Computed values

1. S-doped a-Pt0.50Si0.50/Si contact (sample 1, dopant on Si site 1 in plane 1, with 4 Si neighbors): DFT (r2SCAN) dopant-induced volume change 1.77 Å3, residual energy following removal of the dopant impurity 0.0019 eV, magnitude of the residual volume change ΔV_res after dopant removal 0.074 Å3
2. Sb substituting for Ge in plane 4 (site 3, 1 Ge and 3 Si neighbors) at the a-Ti0.50(Si,Ge)0.50/Si0.5Ge0.5 interface, sample 4: DFT (r2SCAN) dopant-induced volume change 9.27 Å3, residual energy following removal of the dopant impurity 0.00013 eV, magnitude of the residual volume change ΔV_res after dopant removal 0.97 Å3
3. P for Si in plane 4 (site 1, with 4 Si as neighbours) at a contact of amorphous Ti0.33Si0.67 on Si, sample 1: DFT (r2SCAN) dopant-induced volume change -1.08 Å3, residual energy following removal of the dopant impurity 0.00067 eV, magnitude of the residual volume change ΔV_res after dopant removal 0.0033 Å3
4. a-Ti0.62(Si,Ge)0.38/Si0.5Ge0.5 contact sample 3 with interstitial S in the film (site 3, neighbors: 4 Ti, 2 Ge, 1 Si): DFT (r2SCAN) dopant-induced volume change 16.3 Å3, residual energy following removal of the dopant impurity 0.19 eV, magnitude of the residual volume change ΔV_res after dopant removal 2.6 Å3